HSE06+D3 gives InPSe2S2 in C2 a total magnetic moment per atom of 0.00 Bohr magnetons per atom.
r²SCAN0 gives Y2MgSiO6 in P21/c, no. 14 a total magnetic moment per atom of 0.00 Bohr magnetons per atom.
HSE06 gives AgAu3Sc4O8 in P63/mmc, no. 194 a total magnetic moment per atom of 0.00 Bohr magnetons per atom.
r2SCAN predicts that La3BeCN2 in P4/mmm, no. 123 has a total magnetic moment per atom of 0.00 Bohr magnetons per atom.
r2SCAN gives Ta5HgBi2 in P4/mmm a total magnetic moment per atom of 0.00 Bohr magnetons per atom.
r2SCAN gives ordered Na1.5Li0.5O in Ibam, no. 72 a total magnetic moment per atom of 0.00 Bohr magnetons per atom.
HSE06 predicts that BiP7 in P213, no. 198 has a total magnetic moment per atom of 0.00 Bohr magnetons per atom.
HSE06 gives Y3CuSiS7 in P63 a total magnetic moment per atom of 0.00 Bohr magnetons per atom.
r2SCAN gives Sc2Cd3Sn3 in P63/mcm, no. 193 a total magnetic moment per atom of 0.00 Bohr magnetons per atom.
r2SCAN gives NiHg3 in Cmmm, no. 65 a total magnetic moment per atom of 0.00 Bohr magnetons per atom.
r2SCAN predicts that Hf11ZrNi12 in Imm2, no. 44 has a total magnetic moment per atom of 0.00 Bohr magnetons per atom.
r2SCAN predicts that BaSm2WON4 in I4/mcm, no. 140 (remark: 4f moments left out) has a total magnetic moment per atom of 0.00 Bohr magnetons per atom.
r2SCAN predicts that In2O3 in C2/m, no. 12 has a total magnetic moment per atom of 0.00 Bohr magnetons per atom.
rev-vdW-DF2 gives K2Zr3Te4 in R3m, no. 160 a total magnetic moment per atom of 0.00 Bohr magnetons per atom.
vdW-DF-cx gives BaSrAs in R-3m, no. 166 a total magnetic moment per atom of 0.00 Bohr magnetons per atom.
r2SCAN gives RuPt4Ga2 in Ibam, no. 72 a total magnetic moment per atom of 0.10 Bohr magnetons per atom.